First-principles data

* intermediate of the gas-phase reaction Ru(C2H5)Cp(CO)2 + SiH3OH → Ru(OSiH3)Cp(CO)2 + C2H6, singlet, in which the incoming O or N is bound to a CO's carbon; second reactant: a molecular model of a lone silanol, in its smallest model; surface modeled: silica: r²SCAN-D4//ωB97X-D3(BJ) (remark: not checked against measurements) enthalpy relative to the separated reactants at 298 K 63.4 kJ/mol